Within r²SCAN, ScTa4C5 in R-3m is found to have an electrons per atom (filled shells, Sc 3d) of 1.8, a band centre from the Fermi level (filled shells, Sc 3d) of -3.46 eV, an electrons per atom (filled shells, Ta 5d) of 3.6, an electrons per atom (filled shells, C 2p) of 3.4 and a band centre from the Fermi level (filled shells, C 2p) of -4.29 eV.